Simulation summary

Formula & Case & Theory & Remark & net unpaired spin on all hafnium atoms combined [electrons] & net unpaired spin on all magnesium atoms combined [electrons] & net unpaired spin on all oxygen atoms combined [electrons] & net unpaired spin on all scandium atoms combined [electrons] \\
\hline
ferroelectric orthorhombic hafnium oxide & Sc$_\text{Hf}$-Mg$_\text{Hf}$, 0 charge state, S = 1/2, symmetry close to C1 & HSE06 & a lower, rearranged state exists; the electron may be partly the host's own & -0.03 & 0.00 & 1.03 & 0.00 \\